Calculated properties

| formula | space group | theory | calculated band gap [eV] |
|---|---|---|---|
| monoclinic Cu2HgSiSeS3 | Cm, no. 8 | HSE06 hybrid DFT | 1.4 |